With r2SCAN with a full core hole, we obtain for an O atom (neighbours Ga at 2.01 Å (which has 5 O), In at 2.11 Å (5 O), In at 2.17 Å (6 O); 2.05 Å from the defect) at an O vacancy (charge +2; the missing O was bonded to 3 In and 1 Ga; nearest metals In at 2.0 Å, In at 2.2 Å, Ga at 2.8 Å, In at 2.8 Å and In at 3.5 Å) in a-InGaZnO4 (cooling rate 270 K/ps) (1 eV broadening, energy scale calibrated to ZnO's measured peak) (remark: such values missed their lab check; a learned potential made the glass; the structure isn't a minimum in HSE06; includes a lasting rearrangement of the glass) an O K-edge onset energy (σ = 0.25 Mb) of 531.04 eV, a center of gravity of the O K-edge absorption from 528 to 548 eV of 538.28 eV, an O K-edge XANES peak energy (peak 1 of 2) of 532.9 eV and a position of the 2nd of 2 oxygen K-edge absorption peaks of 541.5 eV.